{"formula": "the reaction O2* → 2 O* on Ru(0001) precovered with 1.9 (Cp) per nm²", "case": "1.59 nm² cell", "xc": "r2SCAN+rVV10//rev-vdW-DF2", "remark": "the same calculation in rev-vdW-DF2 missed its lab check on clean surfaces' barriers; any barrier to entering the layer is left out; the saddle is mainly another motion than the bond's breaking", "transition-state energy relative to the gas-phase reactant [eV]": -2.16}
{"formula": "reaction MoH2Cp2* → MoHCp2* + H* on Mo(110) precovered with 11.4 NH per nm²", "case": "cell cross-section 1.75 nm^2", "xc": "rev-vdW-DF2", "remark": "this method missed its lab check on clean surfaces' barriers", "transition-state energy relative to the gas-phase reactant [eV]": 1.01}